* CaSn2S3 [I4/mmm]: PBEsol (remark: without LO-TO splitting) highest-frequency Γ mode without LO–TO splitting 217 cm^-1
* CuPt4 [I4/m], (001)-plane biaxial strain: +0.8%: MEAM (force field) average volume per atom 14.6 Å3/atom
* La3Ga [I4/mmm]: PET-OMAD-S (machine-learned potential) (remark: without LO-TO splitting) highest-frequency Γ mode without LO–TO splitting 102 cm^-1
* RuSn [P63/mmc]: BEEF-vdW average volume per atom 20.3 Å3/atom
* Hf3S3Se2Te [P3m1]: vdW-DF3-opt2 enthalpy of formation -1.45 eV atom⁻¹
* Ba6NaCd2In3 [Immm], biaxially strained by +2% in the (010) plane, cell otherwise fixed: PBEsol (remark: without LO-TO splitting) highest-frequency Γ mode without LO–TO splitting 124 cm^-1
* Pt2B [Pnnm]: optPBE-vdW average volume per atom 13.5 Å3/atom
* SrMgCu2Ga2 [P-3m1]: optB88-vdW density of states within about 0.2 eV of the Fermi energy 0.405 states/eV per atom
* chalcopyrite ZnSnP2 [I-42d], +1.5% uniaxial strain along [110]: HSE06 calculated minimum direct energy gap 1.620 eV; vs experiment: ZnSnP2 (chalcopyrite, I-42d): band gap = 1.45 eV (300 K, direct, undoped)
* In3Al2P2Sb3 [R3m]: r2SCAN (remark: without LO-TO splitting) highest-frequency Γ mode without LO–TO splitting 344 cm^-1
* Sc4Au3 [R-3m]: PBEsol second-order elastic constant C33 129.8 GPa, second-order elastic constant C44 27.86 GPa, ν_VRH 0.369, polycrystalline longitudinal sound velocity 3.815 km s⁻¹, polycrystalline transverse sound velocity 1.736 km s⁻¹, elastic-constant Debye temperature TD 212.0 K
* CaZn5S4Se2 [P3m1]: r²SCAN+rVV10 (remark: doubtful: it includes the strain energy of another functional's geometry) enthalpy of formation -1.06 eV atom⁻¹
* HfZr2N [C2]: PBEsol density of states within about 0.2 eV of the Fermi energy 0.597 states/eV per atom
* SnSe [I4/mmm], at 2 gigapascals: optB88-vdW lowest optical-branch frequency at the BZ center (negative for an imaginary mode) 38.24 cm^-1
* AlGaSe5 [I-4]: r²SCAN+D3(BJ)-ATM calculated energy gap 1.96 eV
* Ga3BN3P [P3m1]: rSCAN average volume per atom 11.6 Å3/atom